Computed values

Calculations on a neutral missing Te atom (site 2 of 4) in WMo3Te8 in Pmm2, orthorhombic (relative to the pure elements, supercell of 24 atoms) with r2SCAN+rVV10 yield a defect formation energy of 3.05 eV.

With r2SCAN+D3(BJ), we obtain for a neutral missing S atom (site 4 of 4) in Mo3ReS8 in Pmm2, orthorhombic (relative to the pure elements, supercell of 24 atoms) a defect formation energy of 1.97 eV.

With GGA-PBEsol, we obtain for a neutral Te interstitial in Mo2S2SeTe in P3m1, trigonal (relative to the pure elements, supercell of 24 atoms) (remark: doubtful: it includes the strain energy of another functional's geometry) a defect formation energy of 3.27 eV.

Calculations on a neutral Li-on-Nb antisite in ferroelectric lithium metaniobate (relative to the pure elements, supercell of 40 atoms) with GGA-PBEsol (remark: doubtful: it includes the strain energy of another functional's geometry) yield a defect formation energy of 12.59 eV.

With LDA, we obtain for a neutral missing W atom in a sheet of tungsten(IV) sulfide (36-atom supercell, S-rich conditions) (remark: doubtful: it includes the strain energy of another functional's geometry) a defect formation energy of 4.09 eV.

Calculations on a neutral missing Ti atom (site 3 of 3) in Nb3Ti5Si8 in Cmmm, orthorhombic (relative to the pure elements, supercell of 32 atoms) with GGA-PBE yield a defect formation energy of 2.04 eV.

With r²SCAN, we obtain for a neutral S-on-Te antisite in Ge3SSeTe in P3m1 (24-atom cell, from the pure elements) (remark: doubtful: it includes the strain energy of another functional's geometry) a defect formation energy of -0.50 eV.

Calculations on a neutral missing Ag atom in LaAgHf2O6 in Pmn2_1, orthorhombic (relative to the pure elements, supercell of 40 atoms) with SevenNet-l3i5+D3(BJ) (machine-learned potential) yield a defect formation energy of 0.31 eV.